Calculated properties

We ran ωB97X-D3(BJ) on the transition state of the gas-phase abstraction Ti(CH3CH(CH3)O)4 + OH → Ti(CH3CH(CH2)O)(CH3CH(CH3)O)3 + H2O (doublet path) and found that its imaginary frequency ν‡ (absolute value) is 1083 cm^-1, its sum of Hirshfeld charges on the atoms of the first reactant is 0.14 e and its spin density summed over the first reactant's atoms is 0.40.

We ran rev-vdW-DF2//r2SCAN+rVV10 on the ligand transfer F* + SnCl2 → Cl* + SnFCl, which hands Cl to a top Si atom (originally bonded to 3 O and 1 F) on (101) surface of α-cristobalite SiO2 with 4.9 F/nm² (1.63 nm² surface cell) (remark: r2SCAN+rVV10 missed its lab check on barriers; a lower path may exist) and found that its activation barrier relative to the adsorbed state is 1.20 eV, its transition state energy with respect to the separated reactants is 0.77 eV, its activation energy of the reverse reaction, measured from the adsorbed products is 0.48 eV and its overall barrier including desorption (largest rise from any state to a later one) is 1.20 eV.

When an In atom (bonded to 6 O at 2.12 to 2.49 Å) (the higher in coupling of 2 such) in amorphous oxide with a metal composition of In:Ga:Zn = 3:2:1 (pristine, quenched model 3) is calculated with HSE06 on r2SCAN geometries (remark: such values missed their lab check, which had only other elements; a learned potential made the glass; the sign means little, as η is near 1), the C_Q(¹¹⁵In) is 233 MHz.

We ran r²SCAN on a Si dangling bond (backed by three N) near the interface of Si3N4 on the polar faces of Al0.25Ga0.75N (1.0 Å into the amorphous Si3N4 from interface 2, the N face, (000-1), of Al0.25Ga0.75N against Si3N4, total charge 0, reaction: Si-H + HCl → Si-Cl + H2) (remark: one path at one site in one model; only H's modes are counted; not checked against measurements) and found that its zero-point energy correction to the forward activation energy, with hydrogen is -0.056 eV, its change in forward barrier height due to zero-point energy, deuterated is -0.040 eV, its ΔZPE of the reverse barrier with hydrogen is -0.050 eV, its zero-point energy correction to the reverse barrier for deuterium is -0.035 eV, its ΔE_ZPE (reaction, H) is -0.007 eV and its ΔE_ZPE (reaction, D) is -0.005 eV.

We ran BEEF-vdW on rescaled rev-vdW-DF2 geometries on Ir in place of one Ti atom 4.5 Å below the Si-terminated C49-TiSi2(021) surface (axes a < c < b) (remark: the same calculation in rev-vdW-DF2 missed its lab check on pure metals; the real surface would probably be partly covered by its own adatoms) and found that its energy to replace one titanium atom with iridium using the elemental solids as reservoirs is 2.13 eV.

We ran optB88-vdW//rev-vdW-DF2 on the reaction NH3* + Cl* → NH2* + HCl* on Al-terminated Ni2Al3(10-11) (remark: the same calculation in rev-vdW-DF2 missed its lab check; a lower minimum lies just before the saddle) and found that its barrier height from the separately adsorbed reactants is 1.60 eV.

We ran PBEsol on HSE06 geometries on Cr on Al's site in wurtzite AlN in P63mc (charge -1, spin 2, about C3v symmetry, nucleus: Cr with 4 N at 2.03 to 2.07 Å, part of the defect and with the most spin) and found that its atomic spin population (Voronoi partitioning) is 3.399 electrons.

We ran HSE06 ΔSCF on r2SCAN geometries on Hf on Ga's site next to interstitial O in β-Ga2O3 in C2/m (charge -1, on the Ga site with 6 O at 1.94 to 2.07 Å, atom: O with 2 Ga at 1.91 to 1.92 Å, 1 Hf at 2.04 Å and 4 O at 2.28 to 2.47 Å, part of the defect) (remark: such values missed their lab check) and found that its O 1s core-level binding energy shift relative to the average over O sites in the perfect crystal is -2.24 eV.

When an O atom (bonded to 1 Ga at 1.97 Å, 1 Zn at 2.09 Å and 2 In at 2.11 to 2.45 Å; 1.2 Å from the defect's centre; 6.8 Å into the amorphous InGaZnO4 from the other interface) at an O vacancy (charge +2; 6.4 Å into the amorphous InGaZnO4 from the interface) in a stack of all-amorphous Al2O3-on-InGaZnO4 stack is calculated with r2SCAN ΔSCF on HSE06 geometries (remark: atoms' shifts narrowly missed their lab check; one small model of the interface; includes a wider rearrangement of the stack; atoms move off their sites; the defect has rebonded away from its first site), the change in the same atom's O 1s binding energy on introducing the defect is 1.15 eV.

We ran HSE06 on an O vacancy with 2 H atoms added near the interface between Al2O3 and cation-terminated In0.5Ga0.5As(001) (In0.5Ga0.5As side, 0.1 Å from interface 1, i.e. the upper (001) face of In0.5Ga0.5As with cation termination meeting Al2O3) (remark: one site in one model; the passivant doesn't stay bonded at the defect; this method missed its lab check) and found that its Fermi-contact term A_iso for Ga-69, atom of highest spin density, q = +3 is 2220.9 MHz.

We ran G0W0@ωB97X-D3(BJ)//ωB97X-D3(BJ) on gaseous SbHCl2 (name: dichlorohydridoantimony) and found that its EB of occupied level 1 (numbered from the HOMO, degenerate levels grouped) is 10.3 eV.

When the recoil ejection of Ge from the surface of clean (100) surface of Si0.5Ge0.5 with a p(2×2) arrangement of buckled dimers (one trajectory with 8.459 eV imparted along the outward normal to Ge lying 0.05 Å below the uppermost atom and held to the surface by 3 Ge-Si bonds, 1.22 nm² surface cell at 0 K) is calculated with r2SCAN molecular dynamics, the local magnetic moment in the atomic spheres of the Ge at 10.69 fs is 0.00 Bohr magnetons, the local magnetic moment in the atomic spheres of the Ge at 23.09 fs is 0.00 Bohr magnetons, the local magnetic moment in the atomic spheres of the Ge at 37.33 fs is 0.00 Bohr magnetons, the local magnetic moment in the atomic spheres of the Ge at 51.22 fs is 0.44 Bohr magnetons, the local magnetic moment in the atomic spheres of the Ge at 70.45 fs is 0.54 Bohr magnetons and the local magnetic moment in the atomic spheres of the Ge at 92.23 fs is 0.62 Bohr magnetons.

When the first transition state in the aqueous cleavage of the In-O bond of In(OH)2(H2O)-OSi(OH)3 (a cluster model of a silicate of In) by H3PO4 (3 further explicit waters, etchant at 1 mol/L, a path on which the metal first binds the new group; at this point: In-O forms) is calculated with B3LYP-D4/C-PCM, the In(central)–O(leaving) bond length is 2.083 Å, the imaginary frequency (absolute value) is 66 cm^-1, the In-O distance (forming bond) is 2.662 Å and the angle of the bond being formed to the leaving-group bond is 84 degrees.

When the ligand transfer F* + Si(CH3)3(OCH3) → OCH3* + SiF(CH3)3, which hands OCH3 to a top Li atom (originally bonded to 5 F) on LiF(100) (1.18 nm² surface cell) is calculated with r2SCAN+rVV10, the Bader charge of the reacting Li at the TS is 0.91 e, the Bader charge of the reacting F at the TS is -0.92 e, the Bader charge of the reacting Si at the TS is 3.02 e and the Bader charge of the reacting O at the TS is -1.31 e.

We ran HSE06 on Al-on-Si substitution near the SiO2/polar Al0.25Ga0.75N interfaces (1.7 Å into the amorphous SiO2 from interface 1, the metal face, (0001), of Al0.25Ga0.75N against SiO2, at a site bonded to 4 O, Fermi level at the VBM of Al0.25Ga0.75N, against fcc Al and Si) (remark: one site in one model; a hybrid's energy for a metal is a doubtful reference; not checked against measurements) and found that its defect formation energy E_f for q = +1 is 1.70 eV, its defect formation energy E_f for q = 0 is 2.34 eV and its defect formation energy E_f for q = -1 is 3.28 eV.

We ran r²SCAN on Nb on In's site in zinc-blende InP in F-43m (net spin 1 μB at charge +1 and 2 μB at charge 0) and found that its mass-weighted displacement ΔQ between charge states +1 and 0 is 1.32 amu^½ Å and its largest shift in atomic position between the relaxed +1 and 0 charge states is 0.04 Å.

We ran PBEsol on N diffusing interstitially in rock-salt tantalum carbide (path: the lowest for long-range travel) (remark: a rival form or path lies close; not checked against measurements) and found that its migration energy Em at ΔV/V0 = -1.5% (hydrostatic) is 0.930 eV, its migration energy Em at ΔV/V0 = +1.5% (hydrostatic) is 1.003 eV, its migration energy at -2% biaxial strain in the (001) plane is 1.103 eV, its migration barrier Em, uniaxially stressed along [100] to -1% strain is 0.984 eV and its migration barrier Em, uniaxially stressed along [100] to +1% strain is 1.041 eV.

We ran PW6B95-D3(BJ)//ωB97X-D3(BJ) on the gas-phase abstraction Rh(EtCp)(CO)2 + O → Rh(cyclo[C(CHCH3)CHCHCHCH])(CO)2 + OH (remark: the same calculation in ωB97M-V missed its lab check on transition metals' reaction enthalpies) and found that its ΔH of reaction at 298 K is -69.3 kJ mol⁻¹.

We ran HISS on carbon on the silicon site near the interface of SiO2 with the polar faces of 4H-SiC (model 3) (3.2 Å into 4H-SiC from interface 1 (Si face, (0001), 4H-SiC/SiO2), site bonded to 4 C) (remark: one site in one model; the same calculation in HSE06 missed its lab check) and found that its Fermi level above the 4H-SiC VBM at which charge states +1 and 0 have equal formation energy is 0.33 eV and its Fermi level above the 4H-SiC VBM at which charge states 0 and -1 have equal formation energy is 3.28 eV.

When the (Cl(O) + C(O)) complex in monoclinic zirconia (q = 0, S = 1/2, 4-fold and 3-fold coordinated O sites with mean Zr–O distances of 2.21 and 2.09 Å, approximate C1 symmetry) is calculated with PBEsol on HSE06 geometries (remark: this charge is never the stable one), the spin population summed over all C atoms is 0.60 electrons, the spin population summed over all Cl atoms is 0.11 electrons, the spin population summed over all O atoms is 0.13 electrons and the spin population summed over all Zr atoms is 0.16 electrons.

When Rh(i) in monoclinic hafnium oxide (energetically preferred configuration in each charge state) is calculated with HSE06 (remark: not checked against measurements), the variation in defect formation energy with Fermi level at the top of the valence band, charge state +1, isotropic volume change of -1.5% is 187 meV, the variation in defect formation energy with Fermi level at the top of the valence band, charge state +1, isotropic volume change of +1.5% is -189 meV, the strain-induced shift in formation energy under -2% in-plane biaxial strain on (001), q = +1, EF = E_VBM is 457 meV, the strain-induced shift in formation energy under +2% in-plane biaxial strain on (001), q = +1, EF = E_VBM is -416 meV, the change in defect formation energy at -1% strain under uniaxial stress along [100], charge state +1, Fermi level at the VBM is 122 meV and the change in defect formation energy at +1% strain under uniaxial stress along [100], charge state +1, Fermi level at the VBM is -121 meV.

When an O atom (bonded to 2 In and 1 Ga; to 2 In, 1 Ga and 1 Zn without the defect; 2.74 Å from the defect) at an O vacancy (charge 0; the missing O was bonded to 1 Ga and 2 Zn; nearest metals Ga at 1.4 Å, Zn at 1.5 Å, Zn at 2.1 Å, Zn at 3.1 Å and In at 3.5 Å) in amorphous In-Ga-Zn oxide (In:Ga:Zn = 2:1:3) is calculated with r²SCAN (remark: such values missed their lab check; a learned potential made the glass), the ¹⁷O NMR quadrupolar coupling parameter C_Q is 4.38 MHz and the ηQ is 0.70.

When a single O atom on a freestanding 1H-WSe2 monolayer with one Se vacancy in the top surface (at the transition state for permeation) is calculated with r2SCAN+rVV10 (remark: the highest hop lies on one face, not in the crossing), the elevation above the sheet's mid-plane is -2.87 Å, the atoms-in-molecules (Bader) charge of the oxygen atom is -0.98 e, the on-site magnetic moment of O within the PAW radius is 0.00 Bohr magnetons, the d_min(guest O–sheet Se) is 1.72 Å, the max. atomic displacement (sheet) is 0.52 Å and the energy cost of deforming the sheet is 0.92 eV.

We ran TASK on an As vacancy near the heterointerface of Al0.25Ga0.75As grown pseudomorphically on GaAs(001) (7.8 Å from interface 2 on the Al0.25Ga0.75As side, at a site with 1 Al and 3 Ga nearest neighbours) (remark: one site in one model; the same calculation in HSE06 missed its lab check) and found that its Et − Ev (+1/-1), GaAs is 0.60 eV.

When the (N(O) + Al(Y)) complex in cubic yttrium oxide in Ia-3 (charge +2, spin 1/2, on the Y site with 6 O at a mean 2.28 Å, about C1 symmetry, nucleus: O with 1 Al at 1.81 Å and 3 Y at 2.30 to 2.45 Å, 2.73 Å from the atom with the most spin) is calculated with HSE06, the isotropic ¹⁷O hyperfine constant A_iso is -3.99 MHz, the A_dip(¹⁷O) (A∥ = A_iso + 2A_dip) is -2.31 MHz, the ¹⁷O nuclear quadrupole coupling e²Qq/h is -1.95 MHz, the quadrupolar asymmetry parameter ηQ is 0.25, the atomic spin population (Voronoi partitioning) is 0.013 electrons and the s-projected spin magnetization within the atom's PAW sphere is 0.001 electrons.

We ran r²SCAN on interstitial Rh in Mo2C in Pbcn and found that its QTAIM atomic charge q(Rh) is -0.58 e, its local magnetic moment on Rh is 0 Bohr magnetons, its V_rel is 16.3 Å^3, its closest Rh-Mo contact is 2.27 Å and its closest Rh-C contact is 2.37 Å.

We ran harmonic transition-state theory on r2SCAN+rVV10//rev-vdW-DF2 on the reaction Al(C2H5)2(Cp)* → Al(C2H5)2* + (Cp)* on Al/Cu-terminated θ-CuAl2(101) (remark: the same calculation in rev-vdW-DF2 missed its lab check on barriers) and found that its log10 kf(200 °C) in s⁻¹ is 8.4, its log10 kf(300 °C) in s⁻¹ is 9.2, its log10 kf(400 °C) in s⁻¹ is 9.7, its 300 °C reverse rate constant per site at unit coverages, log10(k/s⁻¹) is 7.2 and its log10 of the reactive sticking probability at 300 °C is 0.0.

We ran HSE06 on an O vacancy with added 2 H near the interface of La-doped HfO2/SiO2 on Si(001) (0.2 Å into amorphous HfO2 from interface 2 = first SiO2/HfO2 boundary) (remark: one site in one model; one charge is only metastable; the passivant doesn't stay bonded at the defect; its depth differs with its charge; this method missed its lab check) and found that its +4/+3 trap level above the silicon valence band edge is 1.70 eV and its +3/+2 trap level above the silicon valence band edge is -1.03 eV.

We ran harmonic transition-state theory on r2SCAN+rVV10//rev-vdW-DF2 on cleavage of RuF5* into RuF4* and F* on CsCl-structured RuSi(110) with Ru/Si termination and 6.2 preadsorbed Cl per nm² (surface cell area 0.97 nm²) (remark: the same calculation in rev-vdW-DF2 missed its lab check on clean surfaces' barriers; the saddle has no imaginary mode on a rigid slab; the surface itself rearranges; the search may have missed a lower arrangement of the layer; may be too fast, as any rise to the separated fragments isn't counted) and found that its log10 of the reactive sticking probability at 300 °C, assuming no blocking by the layer is 0.0.

When [Ir(C2H3N3)(OH)(H2O)4]2+ in water (octahedral, singlet, ligand bound by 1 ring N, protonated at ring N; ligand, in any protonation state: 1,2,4-triazole) is calculated with ωB97M-V/SMD//B3LYP-D4 with no outer waters, the Ir charge in Knizia's intrinsic atomic orbital scheme is 1.32 e, the intrinsic atomic orbital charge on the 1,2,4-triazole ligand is 0.38 e, the mean IAO fragment charge per aquo ligand is 0.21 e, the IAO partial charge of the OH ligand is -0.55 e and the q_IAO(most positive H) is 0.451 e.

We ran rev-vdW-DF2 on the band of the antisymmetric deformation of CH3 bonded to C (mixed with the antisymmetric deformation of CH3 bonded to N; scissor of CH2 bonded to C and N; 7 modes per cell) at the reacting site after the step N-H* + Hf(NEtMe)4 → N-Hf(NEtMe)3* + HNEtMe on NH2/H-terminated Si(100)-(2×1) (one of each per dimer, all NH2 on the same side of the dimer row) (cell area 1.2 nm²) (remark: not checked against measurements; the product may have lower forms) and found that its IR band intensity per simulation cell (electric field along the surface normal) is 7.0 km/mol.

We ran LAK on r2SCAN geometries on an O atom (bonded to 4 In; 3.62 Å from the defect) at interstitial H (charge -1; as a hydroxyl; nearest metals In at 2.5 Å, In at 2.7 Å, In at 2.8 Å, In at 2.9 Å and In at 2.9 Å) in amorphous In2O3 (a-In2O3) (remark: such values missed their lab check; a learned potential made the glass; it may ionize in a larger cell; metals trap two of the electrons, and in HSE06 such forms are almost never as stable as charge +1; includes a lasting rearrangement of the glass) and found that its ¹⁷O NMR quadrupolar coupling parameter C_Q is 1.95 MHz.